First-principles data

We ran transition-state theory on HSE06-D3(BJ)//r2SCAN+rVV10 on the reaction O-H* + Si3H8 → O-SiH(SiH3)2* + H2 on methylated amorphous SiO2 (a model of SiOCH), with 2.8 Si-CH3 and 1.4 OH per nm² (1.45 nm² cell, gas at 10 Pa) (remark: r2SCAN+rVV10 missed its lab check on sticking probabilities; one patch of a glass that a learned potential made; the slab may have a lower form) and found that its log10 of the net rate per site in s⁻¹ at 150 °C, ignoring competing reactions is -11.8, its log10 of the net rate per site in s⁻¹ at 250 °C, ignoring competing reactions is -9.7, its log10 of the net rate per site in s⁻¹ at 350 °C, ignoring competing reactions is -8.2 and its log10 of the net rate per site in s⁻¹ at 450 °C, ignoring competing reactions is -7.1.